DFT results

When the (010) face of ScNiGa2 intermetallic (Cmcm, orthorhombic) (4.7-Å-thick slab) is calculated with r²SCAN, the ⟨dNN⟩ is 2.530 Å, the slab thickness d between the centres of the outermost atoms is 3.074 Å and the closest atom–atom distance is 2.442 Å. When the (100) face of PtNi8 intermetallic (I4/mmm, tetragonal) (7.5-Å-thick slab) is calculated with PBEsol, the ⟨dNN⟩ is 2.388 Å, the slab thickness d between the centres of the outermost atoms is 6.043 Å and the closest atom–atom distance is 2.340 Å. We ran PBEsol on a (010)-oriented film of rubidium silver niobium sulfide Rb2AgNbS4 (approx. thickness 14 Å, Se instead of the outermost S) and found that its ⟨dNN⟩ is 2.585 Å, its distance between the outermost atomic planes is 12.62 Å and its distance from a substituted site to the nearest host atom in the film is 2.403 Å. When the (110) face of iron cobalt platinum boride Fe2CoPtB2 (Fmm2, orthorhombic) (3.7-Å-thick slab) is calculated with PBEsol, the ⟨dNN⟩ is 2.004 Å, the slab thickness d between the centres of the outermost atoms is 2.393 Å and the closest atom–atom distance is 1.851 Å.